Task: estimate the PBEsol result for P diffusion along the Σ13 (31-40)[0001] symmetric tilt grain boundary in hcp Ru (remark: the same calculation in r2SCAN missed its lab check).
Answer: energy of the segregated solute minus that at its most stable site in bulk Ru -2.23 eV